Computed values

freestanding ($\bar{2}$01)-oriented film of θ-phase Al$_{2}$O$_{3}$ (C2/m, 6 cation layers thick), 11.8 × 2.9 × 5.6 Å cell setting, 2×1 lateral supercell, uptake of 4 H$_{2}$O per 41 Å² of each surface by r2SCAN+rVV10 (remark: not checked against measurements) → (d_1,2 − d$_{bulk}$)/d$_{bulk}$ for cation planes numbered from the surface (mean over both sides of the slab) 0.1 %, (d_2,3 − d$_{bulk}$)/d$_{bulk}$ for cation planes numbered from the surface (mean over both sides of the slab) 0.4 %, (d_3,4 − d$_{bulk}$)/d$_{bulk}$ for cation planes numbered from the surface (mean over both sides of the slab) 0.1 %